First-principles data

Formula, Case, Method, Remark, ¹⁷O QCC (C_Q) [MHz]
low-density amorphous InGaZnO4 (5.53 g/cm³), "O atom (bonded to 1 Ga and 3 Zn; 2.80 Å from the defect) at an O vacancy holding one H (charge -1; as H on metal; the missing O was bonded to 1 In, 1 Ga and 1 Zn; nearest metals Ga at 1.8 Å, Zn at 1.9 Å, In at 2.6 Å, Ga at 2.8 Å and Ga at 3.4 Å)", HSE06 on r2SCAN geometries, "such values missed their lab check; a learned potential made the glass; metals trap two of the electrons, and in HSE06 such forms are almost never as stable as charge +1", -2.31